DFT results

According to r²SCAN, tetragonal La2O3 [No. 137] has a shear modulus of 31 GPa and an E-modulus of 86 GPa.
At the r²SCAN level, Nb5Se4 [I4/m] shows a shear modulus of 54 GPa and an E-modulus of 141 GPa.
According to r²SCAN, rhombohedral Sc4CuAl7 [No. 166] has a shear modulus of 74 GPa and an E-modulus of 177 GPa.
According to r2SCAN+rVV10, monoclinic Tl2CuVSe4 [No. 13] has a shear modulus of 9 GPa and an E-modulus of 25 GPa.
According to r²SCAN, trigonal PbScIn9Hf(BO3)12 [No. 143] has a shear modulus of 66 GPa and an E-modulus of 173 GPa.
According to r²SCAN, cubic LiZr3Ga2N [No. 227] has a shear modulus of 81 GPa and an E-modulus of 198 GPa.
At the r²SCAN level, orthorhombic LaRh2P [No. 63] shows a shear modulus of 56 GPa and an E-modulus of 148 GPa.
According to r2SCAN+rVV10, tetragonal MgZn2TeSe2 [No. 119] has a shear modulus of 23 GPa and an E-modulus of 61 GPa.
According to r²SCAN, monoclinic BiBO3 [No. 14] has a shear modulus of 33 GPa and an E-modulus of 85 GPa.
At the r²SCAN level, CaGd3Tb4N8 [Cmmm] shows a shear modulus of 104 GPa and an E-modulus of 254 GPa.
At the r²SCAN level, LiMg2Al2NbSi2O12 [P21] shows a shear modulus of 53 GPa and an E-modulus of 124 GPa.
At the r²SCAN level, Co3FeNbTe4 [Cm] shows a shear modulus of 27 GPa and an E-modulus of 70 GPa.
According to r²SCAN, rhombohedral KHfZr2O2N2 [No. 160] has a shear modulus of 93 GPa and an E-modulus of 234 GPa.
According to r²SCAN, triclinic MgNbO3 [No. 2] has a shear modulus of 86 GPa and an E-modulus of 221 GPa.
At the r²SCAN level, tetragonal Na2ScHf2As3S2 [No. 139] shows a shear modulus of 43 GPa and an E-modulus of 108 GPa.
According to r²SCAN, Al2Ge3O9 [P-1] has a shear modulus of 140 GPa and an E-modulus of 351 GPa.
At the r²SCAN level, monoclinic LiCaYMg3N4 [No. 7] shows a shear modulus of 91 GPa and an E-modulus of 218 GPa.
According to r²SCAN, Sr2MgGeO5 [Ima2] has a shear modulus of 55 GPa and an E-modulus of 139 GPa.
According to r2SCAN+rVV10, triclinic CdIn10GeTe12Se6 [No. 1] has a shear modulus of 12 GPa and an E-modulus of 31 GPa.
According to r²SCAN, orthorhombic LiAlW2N4 [No. 58] has a shear modulus of 220 GPa and an E-modulus of 527 GPa.
According to r2SCAN+rVV10, tetragonal InSbO4 [No. 109] has a shear modulus of 69 GPa and an E-modulus of 186 GPa.
According to r²SCAN, Ba2AgWO6 [I4/m] has a shear modulus of 41 GPa and an E-modulus of 110 GPa.
At the r²SCAN level, AgSc3S4Cl2 [P1] shows a shear modulus of 13 GPa and an E-modulus of 34 GPa.
According to r²SCAN, Au7Zn [I4/mmm] has a shear modulus of 21 GPa and an E-modulus of 61 GPa.